First-principles data

We ran HISS on a near-interface Si dangling bond with three O neighbours in SiO2 on the polar 4H-SiC surfaces (4.6 Å into the a-SiO2 from interface 1, (0001) Si face of 4H-SiC in contact with SiO2) (remark: one site in one model; shallow levels aren't counted) and found that its stable charge with the Fermi level at the VBM of 4H-SiC is 1 e and its stable charge with the Fermi level at the CBM of 4H-SiC is -1 e.